{"compound": "hexagonal Mg2NiSi(10-10) surface", "space_group": "P63/mmc, no. 194", "system": "d_slab = 7.1 Å", "method": "HSE", "calculated VBM–CBM gap [eV]": 0.0}